Q: What does DFT (r2SCAN) give for Hf2SrPbO6 (space group P4mm)?
A: The energy of formation is -3.18 eV/atom.

Task: estimate the DFT-PBEsol result for CrFeRh4Ge2 (space group R-3m).
Answer: energy of formation -0.27 eV/atom

Q: What does r2SCAN+D3(BJ) give for Ba2AlTaO6 (space group Fm-3m) (started as R-3)?
A: The energy of formation is -3.35 eV/atom.

Task: estimate the r2SCAN+SOC result for WTa2C3 (space group C2/m) (remark: doubtful: it includes the strain energy of another functional's geometry).
Answer: energy of formation -0.40 eV/atom